Simulation summary

## 4H-silicon carbide, oxygen substituting for carbon neighboring a vacant carbon site (O_C–Va_C), hk configuration on C sites, total magnetic moment 0 μ_B for q = +2 and 1 μ_B for q = +1
DD-r²SCAN + one-dimensional multiphonon theory with HSE06 coupling results
remark: such values missed their lab check badly, and real capture can be far faster
hole capture cross-section σp at 300 K via direct multiphonon emission, defect charge q = +1 before capture: 5.8e-20 cm²